Calculated properties

PBE0-D3(BJ)//ωB97X-D3(BJ) predicts that the exit-channel complex of the protolysis AlH2F(g) + H2(g) → AlH3(g) + HF(g) (singlet state) (remark: not checked against measurements) has an enthalpy at 298 K relative to the separated reactants of 132.5 kJ/mol.
r²SCAN ΔSCF on r²SCAN+rVV10 geometries gives an F atom (in F5W; bonded to W; F-W 1.90 Å; one of 2 alike) of the adsorbed product of the step O-H* + WF6 → O-WF5* + HF on hydroxylated hexagonal La2O3(0001), with 10.0 OH per nm² (coverage 0.83 per nm²) (remark: its lab check passed, but had no case like this; one of several forms of this termination; the surface is metastable, as it has a lower form; the product may have lower forms; a little less sure, as it converged slowly) a core-level F 1s binding energy (from the vacuum level of the adsorbate-free surface, calibrated to one measured line) of 687.77 eV.
r²SCAN + T-matrix and Boltzmann transport gives Re on C's site in 4H-SiC (P63mc) (4H polytype, quasi-cubic (k) C site, charge +1, 2 unpaired electrons, Re relaxed off the site, no free-carrier scattering, averaged over directions) (remark: this method missed its lab check on dopants that give free carriers; the defect's scattering is probably a little low; leaves out scattering by the defect's spin or reorientation) a lattice thermal conductivity at 300 K (1e17 defects/cm³) of 422 W/(m K), a lattice thermal conductivity at 300 K (1e18 defects/cm³) of 384 W/(m K), a lattice thermal conductivity at 300 K (1e19 defects/cm³) of 271 W/(m K) and a lattice thermal conductivity at 300 K (1e20 defects/cm³) of 108 W/(m K).
transition-state theory on ωB97M-V//r²SCAN+rVV10 with a CCSD(T) cluster correction gives the reaction O-ZnMe* + H → O-Zn(CH2)* + H2 (hydrogen abstraction by a radical; following O-H* + ZnMe2 → O-ZnMe* + CH4; the grafted Zn is bonded to one O of the surface) on α-cristobalite SiO2(101) with 4.9 single Si-OH groups per nm² (lateral cell area of 1.63 nm²) (remark: not checked against measurements) a log10 of the rate of crossing the barrier in s⁻¹ (from the gas at 1 Torr, per free site, 100 °C) of 0.2, a log10 of the rate of crossing the barrier in s⁻¹ (from the gas at 1 Torr, per free site, 200 °C) of 1.1, a log10 of the rate of crossing the barrier in s⁻¹ (from the gas at 1 Torr, per free site, 300 °C) of 1.7 and a log10 of the rate of crossing the barrier in s⁻¹ (from the gas at 1 Torr, per free site, 400 °C) of 2.2.